Computed values

compound; symmetry; system; functional; remark; result
bixbyite In2O3; Ia-3; Mg on In's site, charge +1, spin 1, on the In site with 6 O at a mean 2.19 Å, about C1 symmetry, nucleus: Mg with 6 O at 2.06 to 2.20 Å, part of the defect, 2.2 Å from the atom with the most spin; r²SCAN on HSE06 geometries; a lower, rearranged state exists; "magnesium-25 quadrupole coupling constant eQV_zz/h 5.04 MHz; Voronoi atomic spin population ρ -0.012 electrons"
m-hafnium oxide; -; substitutional chromium on the hafnium site, spin-polarized, total moment 2 μB at charge state 0 and 3 μB at charge state -1; HSE06 + one-dimensional multiphonon theory; "the host also self-traps holes; other routes probably dominate; such values missed their lab check badly, and real capture can be far faster"; "direct nonradiative multiphonon hole capture cross section at T = 300 K, initial charge state -1 1.4e-15 cm²; direct nonradiative multiphonon hole capture cross section at T = 150 K, initial charge state -1 2.2e-15 cm²; direct nonradiative multiphonon hole capture cross section at T = 450 K, initial charge state -1 1.3e-15 cm²; hole trapping coefficient at 300 K via direct multiphonon emission, trap charge state -1 prior to capture 9.5e-09 cm³/s; activation energy of the hole capture cross section near 300 K for charge state -1 -0.01 eV"
GaN (wurtzite), La content 16.7% of cation sites; -; (0001) layer biaxially strained by -3%, one Ga40La8N48 quasirandom cell, no configurational averaging; DFT-LDA; not checked against measurements; c-axis longitudinal acoustic velocity with piezoelectric stiffening 7.02 km/s
(Zn, V)-codoped AlN in the rocksalt structure (4.17% and 2.08% of cation sites, respectively); -; zero external stress, random alloy modelled by one Al45Zn2VN48 SQS; HSE06 on r²SCAN+rVV10 geometries; the same calculation in r2SCAN+rVV10 missed its lab check; energy relative to the wurtzite phase 310.9 meV per formula unit
(110)-oriented 180° domain boundary in polar orthorhombic ZrO2, space group Pca2_1; -; with the tetragonal pattern kept and the polar layers in register; LDA on r²SCAN+rVV10 geometries; not checked against measurements; "domain-wall energy 286.8 mJ/m²; activation energy for concerted one-step motion of the full wall with oxygen crossing the cation plane 670.2 mJ/m²"
Cl at the symmetric Σ9 (221)[1-10] tilt GB in Cu (fcc); -; areal solute density 1.3 atoms/nm²; DFT (PBEsol); the same calculation in r2SCAN missed its lab check; solute segregation energy from its most stable site in bulk Cu to the most favourable segregation site (negative for exothermic segregation) -0.70 eV
InGaZnO4; P2/m; N on O's site next to a vacancy of In, Ga and Zn ordered in rows, charge 0, spin 1, on the In site with 6 O at a mean 2.19 Å and the O site with 1 Ga and 3 In at a mean 2.15 Å, about C1 symmetry, nucleus: Zn with 4 O at 1.94 to 2.19 Å and 1 N at 2.13 Å, 2.13 Å from the atom with the most spin; DD-PBE0 on HSE06 geometries; the isotropic part lacks core polarization; "a_iso(⁶⁷Zn) 23.9 MHz; ⁶⁷Zn dipolar hyperfine coupling T (A∥ = a_iso + 2T) 2.99 MHz"
gaseous SiMe(NH2); -; name: amido(methyl)silicon; ωB97X-D3(BJ); -; "Hirshfeld atomic charge of Si 0.18 e; q_Hirshfeld(CH₃) -0.12 e; sum of Hirshfeld atomic charges in the amido ligand -0.06 e"
Si vacancy with added 2 H near the interface of Si3N4 on Si(001); -; depth in Si = 3.8 Å, relative to interface 1; r2SCAN meta-GGA; "one site in one model; the defect moves or rebonds away from this site; includes a wider rearrangement of the stack; not checked against measurements"; "−ΔE for the capture of 2 free H atoms, with q = 0 before and after capture 5.75 eV; −ΔE for the capture of 2 free H atoms, with q = -2 before and after capture 5.21 eV; binding energy (positive if bound) relative to 2 free H atoms (Fermi level at the VBM of Si) 5.91 eV; binding energy (positive if bound) relative to 2 free H atoms (Fermi level at the CBM of Si) 5.51 eV"
silicon-rich amorphous SiN:H network in which H makes up 13% of the atoms (Si52N56H16 cell); -; reaction Si-Si + HF → Si-F + H-Si of one molecule with one Si-Si bond, at one 2.56 Å bond picked for a low transition state, with the attacked Si bonded to 1 H, 2 N and 1 Si, and the leaving Si to 1 N and 3 Si at angles of 89°, 118° and 126° to the bond; r²SCAN on r²SCAN+rVV10 geometries; "not checked against measurements; the glass is a bond-switching model"; insertion energy of the intact molecule from the gas phase to a site beside the bond in the empty glass -0.58 eV
amorphous In-Ga-Zn-O (In:Ga:Zn = 4:2:3); -; "In atom (neighbours O at 2.10, 2.11, 2.13, 2.15 and 2.26 Å; nearest metal Ga at 3.10 Å; 2.26 Å from the defect) at an O vacancy (charge +2; the missing O was bonded to 4 In; nearest metals In at 2.3 Å, In at 2.3 Å, In at 2.6 Å, In at 2.6 Å and In at 3.3 Å)"; HSE06 on r²SCAN geometries; "such values missed their lab check, which had only other elements; a learned potential made the glass"; "C_Q(¹¹⁵In) -248 MHz; electric field gradient asymmetry parameter 0.23"
thermal ALD of RuAl on Al-terminated RuAl(100) from Ru(dmbd)(CO)3, then Al(CH3CH(CH2)CH3)3; -; doses: 10 Pa for 2 s then 100 Pa for 10 s, with 5 s purges, dmbd: 2,3-dimethylbutadiene; a mean-field microkinetic model on optB88-vdW//rev-vdW-DF2 (worse than guessing on published processes); "this model missed its lab check; growth from the precursor alone may be false; the model has no sink for the precursor's carbon, so any that stays limits growth; no growth of RuAl, with solid C favoured; that may be false, as this functional puts deposition too far uphill; the co-reactant alone keeps depositing its own metal; not yet steady"; "net growth per cycle of aluminum at a deposition temperature of 100 °C 0.00 atoms/nm²; net growth per cycle of ruthenium at a deposition temperature of 100 °C 0.00 atoms/nm²"